Compound	Symmetry	Method	Result
Nb5Sb4	No. 87	DFT (r2SCAN)	ΔE_f -0.4 eV atom⁻¹
Ra2OAtF	C2/m	r²SCAN+rVV10	hole mass along the b-axis 2.0 mₑ